First-principles data

sulvanite-type copper tantalum sulfide in P-43m, no. 215, vacant copper site (Va_Cu) / r²SCAN with HSE06 band edges / unpaired-electron count n_unp at a net charge of 0 1 / unpaired-electron count n_unp at a net charge of -1 0.00
FeInIrTi(110) surface in F-43m, no. 216, outermost layer FeInIrTi, subsurface FeInIrTi / DFT (r2SCAN) / site-projected magnetic moment of the outermost Fe atoms 2.93 μB
AgAsO5Ti(100) surface in C2/c, no. 15, outermost layer O, subsurface O and AgTiOAs, from the bulk band edges / DFT (r2SCAN) / electron affinity 4.7 eV
Zr0.233Ti0.767N in Fm-3m, random alloy / DFT (r2SCAN) / average first-neighbour Zr–N interatomic distance 2.21 Å / average first-neighbour Ti–N interatomic distance 2.15 Å
rock-salt magnesium selenide in Fm-3m, no. 225, substitutional bromine on the selenium site (Br_Se), in the growth that favours it most / r²SCAN with HSE06 band edges (remark: further charges may be stable) / defect formation energy at the valence band maximum (q = +1) -1.85 eV / defect formation energy at the valence band maximum (q = 0) 0.79 eV
LaP2 (lanthanum diphosphide) in Cc, no. 9, (010) slab, outermost layer P, subsurface La, from the bulk band edges / DFT (r2SCAN) / electron affinity 3.0 eV
beta-gallia in C2/m, no. 12, oxygen interstitial adjacent to substitutional germanium on the gallium site (O_i–Ge_Ga) / hybrid DFT (HSE06) / total spin moment for q = +2 1 μB / total spin moment for q = +1 0 μB / total spin moment for q = -1 0 μB
ordered Ga0.5Al0.5Sb in I-42d, no. 122, antimony interstitial (Sb_i), in the growth that favours it most / r²SCAN+rVV10 with HSE06 band edges / defect formation energy E^f for a mid-gap Fermi level 3.15 eV
alpha-diterbium trisulfide, vacant sulfur site (Va_S), site 4c at 0.27 0.25 0.2, in the growth that favours it most / r²SCAN with HSE06 band edges (remark: further charges may be stable; Its formation energy is below zero at every Fermi level, so either the crystal takes up this defect in bulk, or a competing phase that would limit it isn't listed) / defect formation energy at the valence band maximum (q = +2) -2.66 eV / defect formation energy at the valence band maximum (q = +1) -1.42 eV / defect formation energy at the valence band maximum (q = 0) -0.11 eV
ferroelectric orthorhombic hafnium dioxide, substitutional yttrium on the hafnium site adjacent to substitutional tantalum on the hafnium site (Y_Hf–Ta_Hf) / hybrid DFT (HSE06) (remark: some electrons of Ta_Hf–Y_Hf(-3) may be the host's own) / metastable (-2/-3) thermodynamic transition level above the valence band edge 5.31 eV / metastable (-2/-3) thermodynamic transition level below the conduction band edge 0.78 eV
(GaxAs1−x)2O3 (x = 0.75) in C2/m, no. 12, chemically disordered alloy / hybrid DFT (HSE06) (remark: The cell didn't keep the structure that is given, since its atoms moved up to 1.1 Å from their sites, so its values are those of a distorted form) / calculated band gap including spin-orbit coupling 3.30 eV
NaGaBr4 in Pnma, (100) surface, ending in 2 Br over Na / r²SCAN+rVV10 / displacement of surface bromine atoms away from the middle of the slab 0.10 Å
B3 aluminum monophosphide, substitutional silicon on the phosphorus site (Si_P), in the growth that favours it most / r²SCAN with HSE06 band edges / defect formation energy E^f for a mid-gap Fermi level 1.37 eV
LiBiP2S6 in P-1 / r²SCAN+rVV10 / V/N 21 Å³/atom
In2O(PO4) in P-1, (01-1) surface, ending in O over O and In / DFT (r2SCAN) / displacement of surface oxygen atoms away from the middle of the slab 0.01 Å
delta′-dititanium nitride(110) surface in I41/amd, no. 141, outermost layer Ti2N, subsurface Ti2N / DFT (r2SCAN) / isotropic surface stress f (tensile positive) 1.3 N/m